| Compound | System | Method | Remark | Isotropic part of the ²⁹Si hyperfine tensor [MHz] | ²⁹Si anisotropic HFCC A_aniso (A∥ = A_iso + 2A_aniso) [MHz] |
|---|---|---|---|---|---|
| elemental silicon (Si) | boron–chromium complex (B_{Si}–Cr_{i}), charge +1, spin 2, about Cs symmetry, nucleus: Si with 4 Si at 2.35 to 2.45 Å and 1 Cr at 2.50 Å, 2.5 Å from the atom with the most spin | PBEsol on HSE06 geometries | the isotropic part lacks core polarization | 3.79 | 1.50 |